the second transition state in the aqueous cleavage of the Sc-O bond of Sc(OH)F(H2O)-OSc(OH)2(H2O) (a cluster model of Sc2O3) by F⁻, 3 further explicit waters, etchant at 1 mol/L, a path on which the metal first binds the new group; at this point: Sc-O breaks | B3LYP-D4/C-PCM | d(Sc–O) for the bond to the leaving group 3.123 Å | imaginary-mode frequency νi (magnitude) 92 1/cm
reaction of liquid water with Ge(SiH3)(OH)2-H (a cluster model of SiGe) that breaks the Ge-H bond, associative reaction in pure water with 3 more waters included explicitly | PBE0-D3(BJ)/SMD//B3LYP-D4 (remark: this method missed its lab check; the change with temperature is unreliable; ωB97M-V's barriers for Ge and SiGe are far above those from measured etch rates) | per-bond log10 TST rate (rate in s⁻¹) in water alone at T = 80 °C -7.4 | per-bond log10 TST rate (rate in s⁻¹) in water alone at T = 160 °C -5.2
otherwise H-terminated Si(110), band of the bend of H bonded to two Si (one mode per cell) at the reacting site after the step SiH2Cl* → SiH* + HCl(g) (at two bonded surface atoms (Ge-SiH2Cl and Ge-H)), computational cell 1.3 nm² in area | DFT (PBEsol) (remark: the product may have lower forms) | harm. freq. 677 1/cm
amorphous InGaZnO_x (In/Ga/Zn molar ratio 1/1/2), O atom (bonded to 3 In and 1 Ga; to 3 In and 1 Zn without the defect; 3.89 Å from the defect) at an O vacancy holding one H (charge -1; as H on metal; the missing O was bonded to 1 In, 1 Ga and 2 Zn; nearest metals Zn at 2.1 Å, In at 2.3 Å, Zn at 2.3 Å, Ga at 2.5 Å and Ga at 3.4 Å) | DFT (r2SCAN) (remark: not checked against measurements; a learned potential made the glass; metals trap two of the electrons, and in HSE06 such forms are almost never as stable as charge +1; includes a lasting rearrangement of the glass; without the cell's charged background, about 0.2 eV higher per unit of positive charge; with the core hole its sign may differ) | ΔEB(O 1s, initial state) with respect to the pristine-film O average -0.20 eV | change in the atom's initial-state O 1s binding energy on introducing the defect -0.44 eV
sapphire (Al₂O₃), bismuth at the aluminum position, lowest-energy configuration for each charge state | hybrid DFT (HSE06) (remark: not checked against measurements) | relaxation volume ΔV_rel of the +1 charge state, Fermi energy at the valence band edge 14.7 Å3 | ΔV_rel (q = +1, EF = EC) 22.9 Å3
cubic molybdenum [Im-3m, #229], H-N interstitial pair, 108-site cell, pair separation 2.50 Å, 2 common host neighbours, H with 4 and N with 6 Mo neighbours | RPBE on rescaled r2SCAN geometries (remark: not checked against measurements; the interaction reaches far, so further shells and periodic images may matter) | pair binding energy (positive when binding is favorable) 0.006 eV
wurtzite AlN with 50% Sc on the cation sublattice, the Sc atoms filling neighboring basal planes in turn, no applied stress or strain, Al24Sc24N48 cell, mono-domain | DFT (r2SCAN) | elastic stiffness C11 281 GPa | elastic stiffness C12 117 GPa | elastic stiffness C13 129 GPa | elastic stiffness C33 228 GPa | elastic stiffness C44 68 GPa
gaseous AsFCl2⁻, doublet, anion of: dichlorofluoroarsine | ωB97X-D3(BJ) | q_Hirshfeld(As) 0.17 e | q_Hirshfeld(F) -0.23 e | partial charge per Cl atom (Hirshfeld) -0.47 e | Hirshfeld Nα − Nβ for the As atom 0.82 | Hirshfeld Nα − Nβ for the F atom 0.07 | Hirshfeld atomic spin population of each Cl 0.06
alpha-quartz silica [P3221, #154], arsenic atom occupying a silicon lattice site next to fluorine at an interstitial site (As_Si–F_i), charge -1, spin 1/2, about C1 symmetry, nucleus: F with 1 As at 1.84 Å, part of the defect, 1.84 Å from the atom with the most spin | PBEsol on HSE06 geometries (remark: this charge is never the stable one) | spin density integrated over the atom's Voronoi cell 0.089 electrons
AlI* + H* -> Al* + HI* on Al3Sc(111) (Al/Sc termination) | RPBE//rev-vdW-DF2 (remark: only an estimate, as no saddle converged) | activation barrier with respect to the separately adsorbed reactants 2.11 eV
ion-pair process e⁻ + CoCl(CO)2 → [CoCl(CO)]⁻ + [CO]⁺ + e⁻ (gas phase) | ωB97M-V//ωB97X-D3(BJ) (remark: not checked against measurements; unsure, as CCSD(T) disagrees; spin-contaminated) | thermochemical onset at 0 K 13.41 eV
gaseous BaH, name: barium monohydride | ωB97M-V//ωB97X-D3(BJ) | E(cation, optimized) − E(cation, neutral geometry) -0.03 eV | ΔE_relax (anion, neutral geometry → anion geometry) -0.03 eV
2×1-reconstructed Si0.5Ge0.5(100) surface, one Cl per dimer atom, etch step (*Si)SiCl3 + Cl(g) → *Si• + SiCl4(g) (Cl• breaking the last Si-Si back bond; once the site has reacted with 2 Cl2), periodic surface cell, 1.22 nm² in area | transition-state theory on r2SCAN+rVV10 (remark: this method missed its lab check on barriers; includes the strain of a crowded layer; one random arrangement of the alloy; semilocal DFT tends to lower or remove radicals' barriers; without the halogen atom's spin-orbit coupling) | common logarithm of the reaction frequency per free site in s⁻¹ at 25 °C, gas supplied at 1 Torr 2.8 | common logarithm of the reaction frequency per free site in s⁻¹ at 250 °C, gas supplied at 1 Torr 3.4 | common logarithm of the reaction frequency per free site in s⁻¹ at 600 °C, gas supplied at 1 Torr 3.8
PtSi [Pnma], (100) surface, outer planes as cut: Si/Si/Pt/Pt at depths of 0.0/0.8/1.8/1.9 Å, axes: 5.7 × 3.6 × 6.0 Å | optB88-vdW//rev-vdW-DF2 (remark: not checked against measurements) | surface energy σ (at mid-range chemical potentials) 1.61 J/m²
amorphous In-Ga oxide (In:Ga = 2:1), In atom (neighbours O at 2.11, 2.15, 2.18, 2.20 and 2.21 Å; nearest metal In at 3.13 Å; 2.14 Å from the defect) at an O vacancy (charge +1; the missing O was bonded to 3 In and 1 Ga; nearest metals In at 1.9 Å, In at 2.1 Å, Ga at 2.2 Å, In at 2.7 Å and Ga at 3.3 Å) | DFT (r2SCAN) (remark: not checked against measurements; a learned potential made the glass; this method's Ga and In couplings were 30 to 70% too small in two measured radicals; the isotropic part lacks core polarization; this form is never the stable one in HSE06) | ¹¹⁵In hyperfine tensor average (Axx + Ayy + Azz)/3 835 MHz | ¹¹⁵In A-tensor principal value (smallest by absolute value) 794 MHz | ¹¹⁵In A-tensor principal value (middle by absolute value) 795 MHz | strongest principal hyperfine coupling to the indium-115 nucleus 917 MHz
H-covered diamond(001)-2×1, neutral N atom on C's site, 1.01 nm² cell | r2SCAN+rVV10 (remark: this method missed its lab check; a carrier lies partly on the slab's underside; includes a rearrangement of the surface) | segregation energy to the 2nd atomic layer from the 9th (negative = energetically favored) -0.44 eV | E_seg(9→3), inter-row site, negative = favourable -0.09 eV | energy of the atom in the third layer under a dimer row relative to the ninth layer -0.80 eV | segregation energy from layer 9 to layer 4 (between dimer rows), negative if favorable -0.22 eV
CH3C(O)NCH2 adsorbed on Ni(111) | optB88-vdW//rev-vdW-DF2 (remark: the same calculation in rev-vdW-DF2 missed its lab check on binding energies) | ΔG_ads (harmonic approximation, 200 °C, 10 Pa) -0.71 eV | ΔG_ads (harmonic approximation, 300 °C, 10 Pa) -0.41 eV | ΔG_ads (harmonic approximation, 400 °C, 10 Pa) -0.11 eV
HCOOH on pristine cubic (bixbyite) Y2O3(111), not dissociated, surface concentration 0.52E14 cm-2 | rev-vdW-DF2//r2SCAN+rVV10 (remark: at best metastable, as a reacted form is lower in r2SCAN+rVV10) | ΔE_ads (negative means binding) -1.39 eV
antiparallel BL PtS2 in the AbC AcB → AbC BaC sliding transition, compressive normal stress of 4 GPa across the layers, letters run bottom to top, capital letters denote anions | optB86b-vdW (remark: not checked against measurements) | in-plane lattice parameter a constrained to the monolayer value 3.544 Å | change in the electrostatic potential rise from the vacuum below to the vacuum above -311.8 mV | switchable 2D polarization (half the absolute change in out-of-plane dipole moment per unit area) 1.380 pC/m | monolayer 2D elastic constant C11 86.7 N/m | monolayer 2D elastic constant C12 24.2 N/m
AlF3 in amorphous form, ligand transfer F* + HCl → Cl* + HF, which hands Cl to a top Al atom (originally bonded to 5 F), periodic surface cell, 1.39 nm² in area | RPBE//r2SCAN+rVV10 (remark: not checked against measurements; one site of one small amorphous model) | adsorption energy of the unreacted molecule (negative = exothermic) -0.22 eV | ΔEr from isolated reactants to desorbed products 0.33 eV | energy of the adsorbed products relative to the separated reactants, before desorption 0.45 eV | energy of the desorbed gaseous product relative to its adsorbed state -0.13 eV
hydrolytic cleavage of the indium–arsenic bond of the InAs model compound In(OH)2(H2O)-AsH2 by H3O⁺ in aqueous acid, 3 additional explicit water molecules, 1 M etchant, hydrolysis | r2SCAN-D4/SMD//B3LYP-D4 (remark: this method missed its lab check; the change with temperature is unreliable; the metal has fewer neighbors than in many solids, so may react far more easily than its film; the metal may hold too few waters; ωB97M-V's barriers on metals are below measured ones) | base-10 logarithm of the per-bond Eyring rate in s⁻¹ at 80 °C and an etchant concentration of 1 mol L⁻¹ -0.9 | base-10 logarithm of the per-bond Eyring rate in s⁻¹ at 160 °C and an etchant concentration of 1 mol L⁻¹ 1.6
AlI adsorbed on the Al/Ir termination of IrAl(110) | detailed balance with unit sticking on r2SCAN+rVV10//rev-vdW-DF2 (remark: the same calculation in rev-vdW-DF2 missed its lab check on binding energies) | log10 k_des (s⁻¹) at 200 °C -25.3 | log10 k_des (s⁻¹) at 300 °C -18.1 | log10 k_des (s⁻¹) at 400 °C -13.0
gaseous Fe(allyl)2, name: bis(allyl)iron | ωB97M-V without VV10//ωB97X-D3(BJ) | dipole moment μ 0.66 D
gas-phase dissociative ionization e⁻ + HfCpBr → HfBr + Cp⁺ + 2 e⁻ | B2GP-PLYP-D3(BJ)//ωB97X-D3(BJ) (remark: not checked against measurements; a ground state's spin is unsure; spin-contaminated) | thermochemical onset at 0 K 12.98 eV
amorphous InGaZnO4, In atom (bonded to 5 O; 3.47 Å from the defect) at interstitial H (charge -1; as H on metal; nearest metals Ga at 1.6 Å, Ga at 2.1 Å, Zn at 3.3 Å, In at 3.3 Å and Ga at 3.3 Å) | LAK on r2SCAN geometries (remark: such values missed their lab check, which had only other elements; a learned potential made the glass; usually not the lowest form at this charge; the sign means little, as η is near 1) | ¹¹⁵In NMR quadrupolar coupling parameter C_Q -196 MHz
the reaction Ni(CH3CH(CH3)NCHCHNC(CH3)CH3)* → Ni* + CH3CH(CH3)NCHCHNC(CH3)CH3* on Al/Ni-terminated NiAl(110) | rev-vdW-DF2 (remark: an earlier saddle may be higher; the saddle is mainly another motion than the bond's breaking) | stretched Ni-C bond length in the TS geometry (bond breaking) 2.95 Å | absolute value of the transition-state imaginary frequency, frozen slab 109 1/cm | total net Bader charge of the adsorbed species in the TS geometry -1.75 e | zero-point vibrational energy correction to the forward reaction barrier -0.04 eV
amorphous InGaZnO_x (In/Ga/Zn molar ratio 2/2/1), Ga atom (bonded to 4 O; 3.51 Å from the defect) at interstitial H (charge +1; as a hydroxyl; nearest metals Ga at 2.3 Å, Zn at 2.6 Å, Ga at 2.9 Å, In at 3.1 Å and Ga at 3.2 Å) | DFT (r2SCAN) (remark: not checked against measurements; a learned potential made the glass; includes a lasting rearrangement of the glass; without the cell's charged background, about 0.2 eV higher per unit of positive charge; with the core hole its sign may differ) | ΔEB(Ga 1s, initial state) with respect to the pristine-film Ga average -0.13 eV | change in the atom's initial-state Ga 1s binding energy on introducing the defect 0.05 eV
wurtzite aluminum nitride, oxygen atom occupying a nitrogen lattice site next to the nitrogen vacancy (O_N–V_N), charge -1, spin 1/2, about Cs symmetry, nucleus: N with 4 Al at 1.86 to 1.91 Å, 3.46 Å from the atom with the most spin, mean of 2 alike | hybrid DFT (HSE06) | site-projected net spin of p character (PAW sphere) 0.030 electrons
zinc-blende gallium arsenide [F-43m, #216], carbon at an interstitial site (C_i), charge +1, spin 1/2, about C2v symmetry, nucleus: Ga with 4 As at 2.43 to 2.46 Å, 3.47 Å from the atom with the most spin, mean of 4 alike | PBEsol on HSE06 geometries (remark: the isotropic part lacks core polarization) | ⁶⁹Ga isotropic hyperfine coupling 121 MHz | Ga-69 dipolar hyperfine constant A_dip (A∥ = A_iso + 2A_dip) 8.69 MHz
CH3NH adsorbed on Si-terminated TaSi2(10-12) | rev-vdW-DF2 | shortest N–Si bond length between adsorbate and surface 1.82 Å | shortest N–Ta bond length between adsorbate and surface 2.30 Å | length of the C–H bond in the adsorbed state 1.10 Å | length of the C–N bond in the adsorbed state 1.48 Å | length of the N–H bond in the adsorbed state 1.03 Å
gaseous Rh(Me-amd)(CO)2, Me-amd: N,N'-dimethylacetamidinate | PBE0-D3(BJ) | center-to-ligand Rh-N distance 2.067 Å | center-to-ligand Rh-C distance 1.846 Å | Knizia IAO charge on the central Rh atom 0.45 e | Bader charge on the central Rh 0.65 e
amorphous ternary oxide containing indium and zinc in a mole ratio of 5 to 1, O atom (bonded to 4 In at 2.10 to 2.46 Å), non-defective cell, melt-quench realization 2 | HSE06 on r2SCAN geometries (remark: such values missed their lab check; a learned potential made the glass) | ¹⁷O NMR quadrupolar coupling parameter C_Q -1.99 MHz